RPBE//rev-vdW-DF2 run on decomposition of surface-bound CFO to surface-bound CF and oxygen adatom on Ru(0001) finished: activation barrier relative to the adsorbed reactant = 1.30 eV
rev-vdW-DF2 run on elementary step *BCl → *B + *Cl on Mo(321) (remark: this method missed its lab check) finished: activation barrier relative to the adsorbed reactant = 0.02 eV